Calculated properties

Compound; Symmetry; Case; Theory; Remark; Result
WMoGeSi3; P4/mmm; neutral Ge on the Mo site (GeMo), 48-site supercell; r2SCAN+D3(BJ); -; density of states N(E) averaged over approximately E_F ± 0.4 eV 0.185 states/eV per atom
SrRhO6At; P312; -; PBEsol; -; "C33 95.86 GPa; C44 41.22 GPa; isotropic Poisson ratio (VRH) 0.301; isotropic aggregate V_P 4.927 km s⁻¹; shear sound speed (polycrystalline) 2.629 km s⁻¹; θ_D from the mean sound velocity 356.8 K"
BaHfWN4; P21/m; (110) surface, 7.9 Å film; LDA; -; ionisation energy 4.12 eV
Ga6AlSb7; Imm2; Zn substituting for Ga (site 2 of 3), 1 in 12; r2SCAN; -; "lattice parameter a 4.332 Å; b 30.42 Å; cell length c 6.120 Å; ⟨d⟩ from the doped site to its 4 NNs 2.619 Å; volume change per atom -0.388 %"
Zr2CoGa3 (10-10) surface; P63/mmc; thickness t = 4.5 Å; r2SCAN; -; "average nearest-neighbour interatomic distance 2.645 Å; distance between the top and bottom atomic planes of the slab 3.292 Å; shortest nearest-neighbor distance 2.513 Å"
Mg4SnTeSe4; Cm; -; r2SCAN; doubtful; hole effective mass (harmonic mean over directions) 1.136 m_0
Yb2OS2 (010) surface; P21/c; thickness t = 6.7 Å; r2SCAN; -; E_surf 1.23 J m-2
ZnInGa; P4/nmm; -; LDA; -; density of states N(E) averaged over approximately E_F ± 0.4 eV 0.401 states/eV per atom
Mn2ZnC (10-10) surface; P63/mmc; thickness t = 7.3 Å; r2SCAN; -; magnetization M 1.52 μB/atom
KAgC2 (110) surface; P4/mmm; thickness t = 9.0 Å; HSE06; -; ionisation energy 5.82 eV
YZn2Ga2; P4/nmm; neutral Ga on the Zn site (GaZn) (4-fold site), 30-site supercell; r2SCAN; -; density of states N(E) averaged over approximately E_F ± 0.4 eV 0.226 states/eV per atom
Zr3TiN4; I4/mmm; -; HISS; -; density of states N(E) averaged over approximately E_F ± 0.4 eV 0.328 states/eV per atom
KPF6; R-3; (11-20) surface, 3.7 Å film; r2SCAN; -; electron affinity (EA) 1.02 eV
Cr6IrRh; Pm-3; -; r2SCAN; -; calculated energy band gap 0.00 eV
Ta8In2SnPbC4; Imm2; -; BEEF-vdW; doubtful: it includes the strain energy of another functional's geometry; heat of formation -0.29 eV per atom
Mg2CdZnTe4; R3m; neutral Te on the Cd site (TeCd), 32-site supercell, all Δμ = 0 relative to the elemental phases; PBEsol; -; formation energy E_f 2.29 eV
MgGa12; Im-3; neutral H interstitial, 26-atom cell, Mg-rich; LAK; doubtful: it includes the strain energy of another functional's geometry; formation energy E_f 1.16 eV
ScGa3Al2N6; P-4m2; Zn substituting for Ga (site 1 of 2), 1 in 12; r2SCAN+rVV10; doubtful; "total spin moment m_s of the cell 0.333 μB; maximum local spin moment 0.103 μB"
Cs2KRbMg2Cd2Sb4; Fmm2; -; MACE-MPA-0 (machine-learned potential); -; incompressibility 19 GPa
Sn2OFBr; Cmme; -; r2SCAN; -; atomic volume 20.5 A^3/atom
Ti5MoMn6; -; (001)-oriented film, slab thickness ca. 12 Å, Miller indices {110} in the underlying cubic lattice, Nb substitution at the outermost Ti positions; r2SCAN; doubtful; magnetization M 0.41 μB/atom
HfTiMn4; F-43m; neutral Hf on the Ti site (HfTi), 24-site supercell; MS2; doubtful; "density of states N(E) averaged over approximately E_F ± 0.4 eV 0.658 states/eV per atom; spin polarisation near the Fermi level -2.89 %; total spin moment m_s of the cell 12.31 μB; maximum local spin moment 1.042 μB"
HfCo2Ga; Fm-3m; -; PBEsol+DMFT; -; "largest persistent d-electron local moment in the paramagnet 0.396 μB; largest instantaneous d-shell magnetic moment 1.435 μB"
SrSnP2O8; P-3; neutral H interstitial, 36-atom cell, from the pure elements; SevenNet-0 (machine-learned potential); -; formation energy E_f 0.08 eV
ε-InSe; P-6m2; B substituting for Se (site 2 of 2), 1 in 16; r2SCAN+D3(BJ); doubtful; maximum local spin moment 0.299 μB
RhCoAl2; Fm-3m; Fe at the Co position (FeCo), 1/8 substitution; HSE06; -; density of states N(E) averaged over approximately E_F ± 0.4 eV 0.166 states/eV per atom
romarchite (SnO); -; Ge at the Sn position (GeSn), 1/16 substitution; LDA; doubtful: it includes the strain energy of another functional's geometry; substitution energy 0.56 eV
MoO2Cl2; -; N at the O position (NO) (site 2 of 2) in a sheet, with 12.5% nitrogen; HSE12s; -; electron affinity (EA) 7.42 eV
NiAl5; P-3m1; -; MS0; doubtful: it includes the strain energy of another functional's geometry; heat of formation -0.15 eV per atom
Ca2Pd2In3; C2/m; (110) surface, 8.0 Å film; MGGAC; doubtful; density of states N(E) averaged over approximately E_F ± 0.2 eV 0.483 states/eV per atom
Ti2CoPd; P4/mmm; Ta at the Ti position (TaTi), 1/16 substitution; r2SCAN; doubtful; substitution energy 0.53 eV
AuAsTe; Pnma; -; SevenNet-l3i5 (machine-learned potential); -; lowest zone-center optical phonon frequency (negative if imaginary) 16.13 cm-1